DFT results

MoP [P6̄m2], Be in solid solution, chemical-potential range limited by precipitation of the pure elements or by vacancies forming spontaneously, without other compounds as competing phases | PBEsol on r2SCAN geometries (remark: the same calculation in r2SCAN missed its lab check) | Q (V_P mechanism, equilibrium, Mo-rich, from the most stable site) 3.80 eV | equilibrium activation energy Q for diffusion via P vacancies in the P-rich limit, measured from its lowest-energy site 5.70 eV